{"compound": "InGaSSe", "space_group": "P3m1, No. 156", "system": "under biaxial strain of +1.2% in the (0001) plane", "method": "PBE+D3(BJ)", "lattice constant a [Å]": 3.866, "lattice constant c [Å]": 31.86, "density [g/cm³]": 4.760, "mean distance to the nearest neighbour [Å]": 2.516, "shortest distance from Se to its first shell of neighbours [Å]": 2.501, "longest distance from Se to its first shell of neighbours [Å]": 2.627}
{"compound": "rocksalt aluminum nitride", "system": "under biaxial strain of -1% in the (111) plane", "experimental value": "unstrained AlN (hexagonal, P63mc): density = 3.25 g/cm³ (293 K); unstrained AlN (rock salt (B1), Fm-3m): a = 4.043 Å", "method": "PBEsol", "lattice constant a [Å]": 4.020, "density [g/cm³]": 4.191, "mean distance to the nearest neighbour [Å]": 2.010, "shortest distance from Al to its first shell of neighbours [Å]": 2.010, "longest distance from Al to its first shell of neighbours [Å]": 2.010, "strain normal to the (111) plane [%]": 0.167}
{"compound": "CoNi7Si3Ge", "space_group": "Pm, No. 6", "system": "uniaxially strained by -1.2% along [001]", "method": "PBEsol", "lattice constant a [Å]": 4.969, "lattice constant b [Å]": 3.716, "lattice constant c [Å]": 6.985, "density [g/cm³]": 8.068, "mean distance to the nearest neighbour [Å]": 2.299, "shortest distance from Co to its first shell of neighbours [Å]": 2.250}
{"compound": "ordered MnS0.5Se0.5", "space_group": "R-3m, No. 166", "system": "magnetic ordering: ferromagnetic", "method": "PBE", "lattice constant a [Å]": 3.689, "lattice constant c [Å]": 18.16, "density [g/cm³]": 5.142, "mean distance to the nearest neighbour [Å]": 2.585}
{"compound": "NbMo3C2N2", "space_group": "Pm", "system": "-2.4% biaxial strain in the (010) plane", "method": "r2SCAN", "lattice constant a [Å]": 4.910, "lattice constant b [Å]": 2.962, "lattice constant c [Å]": 5.586, "density [g/cm³]": 8.847, "mean distance to the nearest neighbour [Å]": 2.159, "shortest distance from Nb to its first shell of neighbours [Å]": 2.174}
{"compound": "SrBiFeMnO6", "space_group": "R3, No. 146", "method": "PBE", "lattice constant a [Å]": 5.561, "lattice constant c [Å]": 13.51, "density [g/cm³]": 6.930, "mean distance to the nearest neighbour [Å]": 2.050, "shortest distance from Mn to its first shell of neighbours [Å]": 1.917, "longest distance from Mn to its first shell of neighbours [Å]": 1.980}
{"compound": "Mo3ReS8", "space_group": "Pmm2, No. 25", "system": "uniaxially strained by +1.5% along [100]", "method": "PBE+D3(BJ)", "lattice constant a [Å]": 3.179, "lattice constant b [Å]": 11.99, "lattice constant c [Å]": 5.431, "density [g/cm³]": 5.857, "mean distance to the nearest neighbour [Å]": 2.391, "shortest distance from Mo to its first shell of neighbours [Å]": 2.396}
{"compound": "CdZn3STe3", "space_group": "Pmm2, No. 25", "method": "PBE", "lattice constant a [Å]": 4.313, "lattice constant b [Å]": 8.724, "lattice constant c [Å]": 6.043, "density [g/cm³]": 5.284, "mean distance to the nearest neighbour [Å]": 2.569}
{"compound": "indium", "space_group": "Pm-3m, No. 221", "experimental value": "In (face-centred tetragonal, I4/mmm): density = 7.3 g/cm³ (293.2 K)", "method": "PBEsol", "lattice constant a [Å]": 3.012, "density [g/cm³]": 6.977, "mean distance to the nearest neighbour [Å]": 3.012}
{"compound": "CoPd", "space_group": "C2/m, No. 12", "system": "under biaxial strain of +1% in the (100) plane", "method": "PBE", "lattice constant a [Å]": 8.874, "lattice constant b [Å]": 2.708, "lattice constant c [Å]": 4.617, "density [g/cm³]": 10.17, "mean distance to the nearest neighbour [Å]": 2.547, "shortest distance from Co to its first shell of neighbours [Å]": 2.470}
{"compound": "ordered W0.5Mo0.5Ru3", "space_group": "P-6m2, No. 187", "method": "PBE", "lattice constant a [Å]": 5.499, "lattice constant c [Å]": 4.361, "density [g/cm³]": 12.89, "mean distance to the nearest neighbour [Å]": 2.697, "shortest distance from Ru to its first shell of neighbours [Å]": 2.696, "longest distance from Ru to its first shell of neighbours [Å]": 2.757}
{"compound": "LuPtIn2", "space_group": "P4/mmm", "method": "PBEsol", "lattice constant a [Å]": 4.232, "lattice constant c [Å]": 4.524, "density [g/cm³]": 12.29, "mean distance to the nearest neighbour [Å]": 2.992}